First-principles data

[WC] La3Rh2In2Ga (Amm2) (remark: doubtful: it includes the strain energy of another functional's geometry): energy of mixing from La3Rh2In3 and La3Rh2Ga3 in the P-62m structure = 1.037 meV/atom